According to HSE06 on r²SCAN geometries, an O atom (bonded to 2 In and 1 Ga; 3.80 Å from the defect) at interstitial H (charge -1; as a hydroxyl; nearest metals Ga at 2.4 Å, In at 2.6 Å, In at 2.6 Å, Zn at 3.0 Å and Ga at 3.2 Å) in amorphous phase of InGaZnO4 (270 K/ps quench) (remark: such values missed their lab check; a learned potential made the glass; it may ionize in a larger cell; metals trap two of the electrons, and in HSE06 such forms are almost never as stable as charge +1; includes a lasting rearrangement of the glass) has a C_Q(¹⁷O) of 4.74 MHz.